Calculated properties

* In4AlSb2P3 (space group Cm): LDA E_f -0.18 eV/atom
* Ga3SeS2 (space group P-1): rev-vdW-DF2 (remark: doubtful: it includes the strain energy of another functional's geometry) E_f -0.66 eV/atom